ωB97M-V//ωB97X-D3(BJ) run on gaseous HSCH2CH2SH, name: 1,2-ethanedithiol (remark: the ion is at best metastable) finished: S 3p weight in the excess-electron MO of the fragmented anion = 98 %, rms radius of the added electron's orbital after fragmentation of the anion = 1.8 angstrom